First-principles data

MS1 gives Ir3Rh3Pt2Al8 (C2/m) (remark: doubtful: it includes the strain energy of another functional's geometry) an energy relative to the Fmm2 ordering with 57% unlike pairs of -4.423 meV/atom.